First-principles data

CaHAt2 [P-1, no. 2] was studied in r2SCAN+rVV10 shifted to the HSE06 gap, where its E_onset (direct absorption, α = 1/μm) equals 4.64 eV, its computed absorption onset relative to the band gap equals 0.23 eV, its E_onset (direct absorption, α = 10/μm) equals 4.93 eV, its α_direct at λ = 589 nm equals 0.00 per μm and its limiting efficiency of a 0.5-micrometre-thick solar cell based on the direct absorption spectrum equals 0.0 %. CaI2·2H2O [C2/m, no. 12] was studied in r2SCAN+rVV10 shifted to the HSE06 gap, where its E_onset (direct absorption, α = 1/μm) equals 5.27 eV, its computed absorption onset relative to the band gap equals 0.12 eV, its E_onset (direct absorption, α = 10/μm) equals 5.53 eV, its α_direct at λ = 589 nm equals 0.00 per μm and its limiting efficiency of a 0.5-micrometre-thick solar cell based on the direct absorption spectrum equals 0.0 %. BiMgVO5 [P2_1/c, no. 14] was studied in r2SCAN shifted to the HSE06 gap, where its E_onset (direct absorption, α = 1/μm) equals 4.44 eV, its computed absorption onset relative to the band gap equals 0.04 eV, its E_onset (direct absorption, α = 10/μm) equals 4.48 eV, its α_direct at λ = 589 nm equals 0.00 per μm and its limiting efficiency of a 0.5-micrometre-thick solar cell based on the direct absorption spectrum equals 0.0 %. Within r2SCAN shifted to the HSE06 gap, La2Ga4O9 [Pbam, no. 55] is found to have an E_onset (direct absorption, α = 1/μm) of 4.59 eV, a computed absorption onset relative to the band gap of 0.09 eV, an E_onset (direct absorption, α = 10/μm) of 5.40 eV, an α_direct at λ = 589 nm of 0.00 per μm and a limiting efficiency of a 0.5-micrometre-thick solar cell based on the direct absorption spectrum of 0.0 %. Na4AgBr5 [Immm, no. 71] was studied in r2SCAN+rVV10 shifted to the HSE06 gap, where its E_onset (direct absorption, α = 1/μm) equals 5.00 eV, its computed absorption onset relative to the band gap equals 1.24 eV, its E_onset (direct absorption, α = 10/μm) equals 5.15 eV, its α_direct at λ = 589 nm equals 0.00 per μm and its limiting efficiency of a 0.5-micrometre-thick solar cell based on the direct absorption spectrum equals 0.0 %. Within r2SCAN shifted to the HSE06 gap, monoclinic YO(OH) is found to have an E_onset (direct absorption, α = 1/μm) of 6.31 eV, a computed absorption onset relative to the band gap of 0.52 eV, an E_onset (direct absorption, α = 10/μm) of 6.60 eV, an α_direct at λ = 589 nm of 0.00 per μm and a limiting efficiency of a 0.5-micrometre-thick solar cell based on the direct absorption spectrum of 0.0 %. Within r2SCAN shifted to the HSE06 gap, AgScSi2O6 [C2/c, no. 15] is found to have an E_onset (direct absorption, α = 1/μm) of 5.57 eV, a computed absorption onset relative to the band gap of 0.83 eV, an E_onset (direct absorption, α = 10/μm) of 6.15 eV, an α_direct at λ = 589 nm of 0.00 per μm and a limiting efficiency of a 0.5-micrometre-thick solar cell based on the direct absorption spectrum of 0.0 %. Within r2SCAN+U+rVV10 shifted to the HSE06 gap, Co(HSeO3)2·2H2O [P2_1/c, no. 14] is found to have an E_onset (direct absorption, α = 1/μm) of 5.25 eV, a computed absorption onset relative to the band gap of 0.82 eV, an E_onset (direct absorption, α = 10/μm) of 5.82 eV, an α_direct at λ = 589 nm of 0.00 per μm and a limiting efficiency of a 0.5-micrometre-thick solar cell based on the direct absorption spectrum of 0.0 %.